Computed values

Si, Pt–O complex (Pt_Si–Oᵢ), charge +1, spin 1/2, about Cs symmetry, nucleus: Si with 1 Pt at 2.33 Å and 3 Si at 2.35 to 2.37 Å, 2.33 Å from the atom with the most spin
functional: hybrid DFT (HSE06)
remark: probably depends on the cell's size; the isotropic part lacks core polarization
Si-29 contact hyperfine constant: -22.0 MHz
A_dip(²⁹Si) (A∥ = A_iso + 2A_dip): -15.6 MHz